Computed values

With DFT (r2SCAN), we obtain for the (100) surface of orthorhombic SrAuGa2Sn (Imm2) (8.7 Å film) a mean distance to the closest neighbouring atom of 2.780 Å, a z_max − z_min of the slab's atomic positions of 7.001 Å and a shortest interatomic contact of 2.572 Å.
With SevenNet-0 (machine-learned potential), we obtain for the (11-20) surface of La2RuAlO6 (R-3) (8.3 Å film) a surface energy of 0.96 J m⁻².
Calculations on monoclinic ordered Cs2PdTe1.5Se0.5 (Pm) with MACE-MPA-0 (machine-learned potential) yield a bulk modulus K of 19 GPa.
With hybrid DFT (HSE06), we obtain for tungsten at the silicon position in hexagonal Bi2Si3O9 (P63/m) (1 in 6) (remark: doubtful: two programs disagree under PBEsol) a largest atomic spin magnetic moment of 0.956 μ_B.
Calculations on a neutral strontium interstitial in cubic SrYAl4 (F-43m) (24-atom cell, from the pure elements) with PET-OMAD-S (machine-learned potential) yield a defect formation energy of 5.12 eV.
Calculations on orthorhombic CuAg3TiTe4 (I222) with hybrid DFT (HSE06) yield an onset of the high-absorption region (α ≥ 10/μm) of 2.189 eV, a reflectance (589 nm) of 33.78 %, a n at 589 nm of 3.748, an extinction coefficient at 589 nm of 0.307, a n at 193 nm of 2.165 and an extinction coefficient at 193 nm of 1.681.
With hybrid DFT (HSE06), we obtain for NiTi (Pnma) (remark: doubtful: it includes the strain energy of another functional's geometry) a formation energy from the elements of -0.37 eV/atom. In the lab, NiTi (phase not stated) shows a formation enthalpy of -66.53 kJ/mol (298 K).
With DFT (PBEsol), we obtain for a neutral vacant palladium site (next to 4 Ag and 8 Pd) in tetragonal Pd6NiAg (P4/mmm) (32-atom cell) a DOS within ~0.4 eV of EF of 1.344 states/eV per atom, a DOS spin polarization near EF of -29.51 %, a total spin magnetic moment of the cell of 7.013 μ_B and a largest atomic spin magnetic moment of 0.868 μ_B.